L21 InPd₂Gd (-1% (001) biaxial strain) was studied in PBEsol+DMFT, where its largest long-lived d-shell local moment in the paramagnetic state equals 0.016 μB, its highest instantaneous on-site magnetic moment of the d electrons equals 0.733 μB and its QP mass enhancement equals 1.011.
Within PBEsol+DMFT, tetragonal ZnNiLaGe₂ in I4̄m2 is found to have a largest long-lived d-shell local moment in the paramagnetic state of 0.045 μB, a highest instantaneous on-site magnetic moment of the d electrons of 0.974 μB and a QP mass enhancement of 1.133.
cubic AlNb₃C in Pm3̄m was studied in PBEsol+DMFT, where its largest long-lived d-shell local moment in the paramagnetic state equals 0.213 μB, its highest instantaneous on-site magnetic moment of the d electrons equals 1.733 μB and its QP mass enhancement equals 1.143.
Within PBEsol+DMFT, Ni3PdAg in C2/c is found to have a largest long-lived d-shell local moment in the paramagnetic state of 0.541 μB, a highest instantaneous on-site magnetic moment of the d electrons of 1.039 μB and a QP mass enhancement of 3.273.
Within PBEsol+DMFT, hexagonal Rh₃Ru in P6̄m2 is found to have a largest long-lived d-shell local moment in the paramagnetic state of 0.149 μB, a highest instantaneous on-site magnetic moment of the d electrons of 1.609 μB and a QP mass enhancement of 1.215.
Within PBEsol+DMFT, tetragonal Ni₂Co in I4/mmm (-0.5% (001) biaxial strain) is found to have a largest long-lived d-shell local moment in the paramagnetic state of 1.091 μB, a highest instantaneous on-site magnetic moment of the d electrons of 1.688 μB and a QP mass enhancement of 2.465.
delafossite AlCuO₂ in R3̄m was studied in PBEsol+DMFT, where its largest long-lived d-shell local moment in the paramagnetic state equals 0.008 μB and its highest instantaneous on-site magnetic moment of the d electrons equals 0.365 μB.
tetragonal GeNb₂GaSb₂ in P4̄m2 was studied in PBEsol+DMFT, where its largest long-lived d-shell local moment in the paramagnetic state equals 0.074 μB, its highest instantaneous on-site magnetic moment of the d electrons equals 1.737 μB and its QP mass enhancement equals 1.094.
Within PBEsol+DMFT, orthorhombic Rh₅Ta in Cmmm is found to have a largest long-lived d-shell local moment in the paramagnetic state of 0.088 μB, a highest instantaneous on-site magnetic moment of the d electrons of 1.283 μB and a QP mass enhancement of 1.173.
hexagonal Ni₅Ta in P6̄2m was studied in PBEsol+DMFT, where its largest long-lived d-shell local moment in the paramagnetic state equals 0.097 μB, its highest instantaneous on-site magnetic moment of the d electrons equals 1.038 μB and its QP mass enhancement equals 1.414.
cubic Cr₄MnCaSe₈ in F4̄3m (-1% [111] uniaxial strain) was studied in PBEsol+DMFT, where its largest long-lived d-shell local moment in the paramagnetic state equals 4.793 μB and its highest instantaneous on-site magnetic moment of the d electrons equals 4.816 μB.
Within PBEsol+DMFT, orthorhombic CuPd₃ in Pmmm is found to have a largest long-lived d-shell local moment in the paramagnetic state of 0.096 μB, a highest instantaneous on-site magnetic moment of the d electrons of 0.674 μB and a QP mass enhancement of 1.151.
rhombohedral Ir₄Fe in R3̄m was studied in PBEsol+DMFT, where its largest long-lived d-shell local moment in the paramagnetic state equals 2.048 μB and its highest instantaneous on-site magnetic moment of the d electrons equals 2.547 μB.
cubic CuNi₄Y in F4̄3m was studied in PBEsol+DMFT, where its largest long-lived d-shell local moment in the paramagnetic state equals 0.164 μB, its highest instantaneous on-site magnetic moment of the d electrons equals 1.013 μB and its QP mass enhancement equals 1.675.
trigonal SnTiO in P3m1 (same cell size and shape as HfSnO) was studied in PBEsol+DMFT, where its largest long-lived d-shell local moment in the paramagnetic state equals 0.332 μB, its highest instantaneous on-site magnetic moment of the d electrons equals 1.440 μB and its QP mass enhancement equals 1.402.
hexagonal PdIrGe in P6̄2m was studied in PBEsol+DMFT, where its largest long-lived d-shell local moment in the paramagnetic state equals 0.025 μB, its highest instantaneous on-site magnetic moment of the d electrons equals 0.753 μB and its QP mass enhancement equals 1.019.